Compound  Space group  Theory  Result
triclinic C12H18Cd3N12O2S4  P-1, no. 2  r²SCAN+rVV10  mean Bader charge (Cd) 1.22 e; mean Bader charge (C) 0.72 e; mean Bader charge (O) -1.24 e; mean Bader charge (N) -0.98 e; mean Bader charge (H) 0.15 e; mean Bader charge (S) -0.18 e
K2Pu3O8(TeO3)2  P-1  r²SCAN+U  mean Bader charge (K) 0.89 e; mean Bader charge (Pu) 2.77 e; mean Bader charge (Te) 2.37 e; mean Bader charge (O) -1.06 e